Q: What does PET-OMat-S (machine-learned potential) give for a lead substitutional on aluminum in Al2 Cu1 Ir1 in Fm-3m (substituted fraction x = 1/16)?
A: The substitution energy is 3.35 eV.

Q: What does r2SCAN give for a molybdenum substitutional on silicon in α-iron disilicide (substituted fraction x = 1/16)?
A: The substitution energy is 1.83 eV.

Task: estimate the vdW-DF3-opt1 result for an indium substitutional on zinc (site 4 of 7) in ordered Cd0.125Zn0.875S in Pm (substituted fraction x = 1/14) (remark: doubtful: it includes the strain energy of another functional's geometry).
Answer: substitution energy 1.76 eV

Task: estimate the HSE06 result for a copper substitutional on nickel in Ga5 Ni1 in I4/mcm (substituted fraction x = 1/4).
Answer: substitution energy 1.07 eV

Task: estimate the GAM result for an iodine substitutional on tellurium (site 2 of 4) in Ga7 In1 S4 Te4 in P3m1 (substituted fraction x = 1/12) (remark: doubtful: it includes the strain energy of another functional's geometry).
Answer: substitution energy 0.73 eV

Task: estimate the HSE06 result for a tungsten substitutional on germanium in chalcopyrite-type zinc germanium phosphide (substituted fraction x = 1/10).
Answer: substitution energy 2.15 eV

Q: What does revTPSS give for a tin substitutional on gallium (site 2 of 4) in Al1 Ga4 In1 P6 in Pmm2 (substituted fraction x = 1/8) (remark: doubtful: it includes the strain energy of another functional's geometry)?
A: The substitution energy is 1.70 eV.

Q: What does PET-OMat-S (machine-learned potential) give for a sulfur substitutional on phosphorus in P1 Pd4 Sb3 Sr2 in P-4m2 (substituted fraction x = 1/4)?
A: The substitution energy is -0.13 eV.

Q: What does PBEsol give for an indium substitutional on germanium in inverse Heusler Mn2CoGe (substituted fraction x = 1/8) (remark: doubtful)?
A: The substitution energy is 1.46 eV.

Task: estimate the PBEsol result for an aluminum substitutional on zinc (4-fold site) in Ba2 In2 Zn3 in C2/m (substituted fraction x = 1/12).
Answer: substitution energy -0.02 eV

Q: What does rVV10 give for a vanadium substitutional on tin (site 2 of 2) in Hf1 Nb1 S8 Sn2 in P3m1 (substituted fraction x = 1/6)?
A: The substitution energy is -1.11 eV.

Q: What does PET-OMat-S (machine-learned potential) give for Nb substituting for U (next to 2 Fe and 12 Si) in U3Fe2Si7 in P2/m (1 in 6)?
A: The substitution energy is 1.05 eV.

Task: estimate the PET-OMat-S+D3(BJ) (machine-learned potential) result for a tin substitutional on aluminum (next to 2 As and 2 P) in Al2 As3 Ga4 P3 in Pm (substituted fraction x = 1/4).
Answer: substitution energy 1.34 eV

Q: What does HSE06 give for an yttrium substitutional on hafnium in ordered Hf0.5Zr0.5Zn2 in F-43m (substituted fraction x = 1/4)?
A: The substitution energy is -0.24 eV.

Q: What does HSE06 give for a hafnium substitutional on zirconium in Nb1 W4 Zr1 in F-43m (substituted fraction x = 1/4)?
A: The substitution energy is -0.10 eV.

Q: What does PBEsol give for a hafnium substitutional on ytterbium in Au2 Yb1 in I4/mmm (substituted fraction x = 1/9)?
A: The substitution energy is 0.27 eV.

Task: estimate the BLYP result for a boron substitutional on oxygen in O1 Ti6 in C2/m (substituted fraction x = 1/4) (remark: doubtful: it includes the strain energy of another functional's geometry).
Answer: substitution energy 5.43 eV

Task: estimate the PET-OMAD-S (machine-learned potential) result for Pt substituting for Pd (next to 8 Pd, 1 Ru and 5 Ti) in Ti3RuPd4 in P4/mmm (1 in 16).
Answer: substitution energy -0.44 eV

Task: estimate the r2SCAN+SOC result for an arsenic substitutional on antimony in Bi1 La1 Sb1 Y1 in R3m (substituted fraction x = 1/7).
Answer: substitution energy -0.52 eV

Task: estimate the BEEF-vdW result for Zn substituting for Cu in SrNiCuGa in R3m (1 in 8) (remark: doubtful: it includes the strain energy of another functional's geometry).
Answer: substitution energy -0.12 eV

Q: What does r2SCAN give for In substituting for Ge (next to 1 Ge and 3 Si) in SnGeSi4 in P3m1 (1 in 6)?
A: The substitution energy is 0.44 eV.

Q: What does r2SCAN+D4 give for a phosphorus substitutional on oxygen (6-fold site) in Ca2 Ga2 O5 in Ima2 (substituted fraction x = 1/20)?
A: The substitution energy is 7.32 eV.

Q: What does PBEsol give for Ga substituting for Ge in Ru4GeSi3 in P4/mmm (1 in 4) (remark: doubtful)?
A: The substitution energy is -0.34 eV.

Task: estimate the r2SCAN+rVV10 result for a germanium substitutional on zinc in zinc-blende ZnS in F-43m (substituted fraction x = 1/16).
Answer: substitution energy 2.77 eV

Task: estimate the r2SCAN result for a zinc substitutional on magnesium in LiNbO3-type magnesium titanate (substituted fraction x = 1/8).
Answer: substitution energy 2.97 eV

Task: estimate the HSE06 result for a lead substitutional on aluminum in Al1 C4 Zr6 in P2_1/m (substituted fraction x = 1/4).
Answer: substitution energy 0.19 eV

Task: estimate the vdW-DF2 result for a lead substitutional on hafnium in Hf1 Ni2 Si2 in I4/mmm (substituted fraction x = 1/5).
Answer: substitution energy 3.68 eV

Task: estimate the MS0 result for Cr substituting for Y in M-YTaO4 in C2/c (1 in 4) (remark: doubtful: it includes the strain energy of another functional's geometry).
Answer: substitution energy 5.81 eV

Q: What does r2SCAN+rVV10 give for a palladium substitutional on ruthenium (14-fold site) in Al4 Au1 Ru3 in Pmmm (substituted fraction x = 1/12)?
A: The substitution energy is -0.07 eV.

Task: estimate the rVV10 result for an arsenic substitutional on tellurium (site 2 of 2) in Mo1 Se2 Te2 W1 in P-3m1 (substituted fraction x = 1/16).
Answer: substitution energy 0.53 eV

Task: estimate the PBEsol result for a copper substitutional on cadmium (site 1 of 3) in Cd3 Mg2 S6 Zn1 in P3m1 (substituted fraction x = 1/12).
Answer: substitution energy 1.52 eV

Q: What does PBEsol give for a zinc substitutional on gold in Au1 Ga1 La6 in C2/m (substituted fraction x = 1/4)?
A: The substitution energy is 0.86 eV.